Cs6OCl4 (R-3c, No. 167), (0001) plane strained biaxially by -2% by PBE -> strain normal to the (0001) plane 1.151 %
PbSi4C4Sn (P3m1), +2.4% biaxial strain in the (0001) plane by rev-vdW-DF2 -> strain normal to the (0001) plane -0.333 %
AlInSc2O6 (R3, No. 146), (0001) plane strained biaxially by +2% by PBE -> strain normal to the (0001) plane -1.592 %
hcp La (P6_3/mmc, No. 194), (0001) plane strained biaxially by +1.6% by PBEsol -> strain normal to the (0001) plane -1.097 %
Nb2TiHf3N6 (P-3m1, No. 164), (0001) plane strained biaxially by -0.75% by r2SCAN -> strain normal to the (0001) plane 0.645 %
21R-SiC (R3m), +0.8% biaxial strain in the (0001) plane by PBE -> strain normal to the (0001) plane -0.150 %
SnO2 (P6_3mc, No. 186), (0001) plane strained biaxially by +3% by PBE+D3(BJ) -> strain normal to the (0001) plane -4.865 %
NbSSe (R3m), -0.8% biaxial strain in the (0001) plane by PBE+D3(BJ) -> strain normal to the (0001) plane 0.185 %